First-principles data

In3AlO6 (R3) by PBE (remark: doubtful) => directionally averaged hole effective mass (harmonic mean) 2.540 m_0
Ga4Al2P3As3 (P3m1), uniaxial [11-20] strain of +0.5% by LDA => directionally averaged hole effective mass (harmonic mean) 0.216 m_0
monoclinic nickel diphosphide by PBEsol (remark: doubtful) => bulk modulus B_0 134 GPa
MnCoC2O6 (R-3) by PBEsol => mass per unit volume 4.097 g/cc, mean nearest-neighbour distance 1.456 angstrom, length of lattice vector a 4.676 angstrom, unit-cell edge length c 15.02 angstrom, ⟨d⟩ from the Co site to its 6 NNs 2.086 angstrom